formula & symmetry & theory & result & measured \\
\hline
V₄Ru₅Zn & #123 & r2SCAN meta-GGA & density ρ 9.61 g cm⁻³; energy above the lowest-energy combination of other phases 19 meV/atom; cohesive energy per atom 5.51 eV atom⁻¹; electronic DOS g(EF) 0.73 per eV per atom & - \\
Cd₂SnGeP₄ & #82 & r2SCAN meta-GGA & density ρ 4.68 g cm⁻³; energy above the lowest-energy combination of other phases 3 meV/atom; cohesive energy per atom 3.02 eV atom⁻¹ & - \\
Pb₂CdTeO₆ & #15 & r2SCAN meta-GGA & density ρ 8.83 g cm⁻³; energy above the lowest-energy combination of other phases 5 meV/atom; cohesive energy per atom 3.88 eV atom⁻¹ & Pb2CdTeO6 (monoclinic): density 8.932 g/cm³ (calculated from X-ray cell) \\
AgCu₇In₈S₁₆ & #82 & r²SCANh & density ρ 4.77 g cm⁻³; energy above the lowest-energy combination of other phases 4 meV/atom & - \\